amorphous InGaZnO4, O atom (bonded to 1 In and 2 Zn; 3.13 Å from the defect) at an O vacancy (charge +2; the missing O was bonded to 3 In and 1 Ga; nearest metals In at 2.2 Å, Ga at 2.2 Å, In at 2.4 Å, In at 2.9 Å and Zn at 3.5 Å) by r²SCAN (remark: such values missed their lab check; a learned potential made the glass) => ¹⁷O QCC (C_Q) -3.20 MHz, quadrupole asymmetry parameter η 0.18